DFT results

PdCuAsO (P4/nmm) by MACE-MPA-0 (machine-learned potential) => elastic constant C44 4.62 GPa, Poisson's ratio (Hill average) 0.380, longitudinal speed of sound in a polycrystal 3.378 km/s, transverse speed of sound in a polycrystal 1.489 km/s, elastic Debye temperature 194.1 K
RuAuZn2 (P4/mmm) by MACE-MPA-0 (machine-learned potential) => elastic constant C44 82.67 GPa, Poisson's ratio (Hill average) 0.321, longitudinal speed of sound in a polycrystal 4.263 km/s, transverse speed of sound in a polycrystal 2.189 km/s, elastic Debye temperature 297.8 K
MoSi2C3 (I-4m2) by PET-OMAD-S (machine-learned potential) => elastic constant C44 72.62 GPa, Poisson's ratio (Hill average) 0.344, longitudinal speed of sound in a polycrystal 8.146 km/s, transverse speed of sound in a polycrystal 3.977 km/s, elastic Debye temperature 595.9 K
BaZnGa (P4/nmm) by r2SCAN meta-GGA => elastic constant C44 14.66 GPa, Drude plasma energy (mean over directions) 3.630 eV, Drude plasma energy (in the basal plane) 4.384 eV, Drude plasma energy (along c) 1.046 eV, resistivity times mean free path, ρλ (mean over directions) 19.08 10⁻¹⁶ Ω m², resistivity times mean free path, ρλ (in the basal plane) 13.11 10⁻¹⁶ Ω m²
SnGe12Si3 (P3m1) by DFT (PBEsol) => elastic constant C44 39.98 GPa, Poisson's ratio (Hill average) 0.219, Vickers hardness (empirical estimate) 7.243 GPa, longitudinal speed of sound in a polycrystal 5.231 km/s, transverse speed of sound in a polycrystal 3.137 km/s, elastic Debye temperature 364.0 K
MgYPdGa (F-43m) by DFT (PBEsol) => elastic constant C44 38.80 GPa, Drude plasma energy (mean over directions) 5.462 eV, resistivity times mean free path, ρλ (mean over directions) 11.01 10⁻¹⁶ Ω m², Poisson's ratio (Hill average) 0.348, longitudinal speed of sound in a polycrystal 4.380 km/s, transverse speed of sound in a polycrystal 2.115 km/s
Li2Ba2PAs (P-6m2) by PET-OMat-S+D3(BJ) (machine-learned potential) => elastic constant C44 33.88 GPa, Poisson's ratio (Hill average) 0.206, longitudinal speed of sound in a polycrystal 4.342 km/s, transverse speed of sound in a polycrystal 2.642 km/s, elastic Debye temperature 295.0 K
SrMgSi (P42/mmc) by SevenNet-0 (machine-learned potential) => elastic constant C44 4.49 GPa, Poisson's ratio (Hill average) 0.367